Calculated properties

With r2SCAN, we obtain for the 180° domain wall on (110) in polar orthorhombic (Pca21) ZrO₂ (a twin that exchanges a and b, by the operation (b,-a,-c)) (remark: not checked against measurements) a difference in polarization between the two sides of the wall, O staying in its cation tetrahedron of 103.1 μC/cm2.
Calculations on the 180° domain wall on (010) in polar orthorhombic (Pca21) Hf₀.₅Zr₀.₅O₂ (with the tetragonal pattern reversed and the polar layers in register, which is locally Pbca, cations ordered in planes that alternate along b) with PBEsol (remark: not checked against measurements) yield a difference in polarization between the two sides of the wall, O staying in its cation tetrahedron of 109.1 μC/cm2.
Calculations on the 180° domain wall on (010) in polar orthorhombic (Pca21) HfO₂ (with the tetragonal pattern reversed and the polar layers shifted by half a cell, strained across the polar axis by 0% along a and +3% along b) with r2SCAN+rVV10 (remark: not checked against measurements) yield a difference in polarization between the two sides of the wall, O staying in its cation tetrahedron of 99.9 μC/cm2 and a normal expansion at the domain wall, δ⊥ of 7 pm.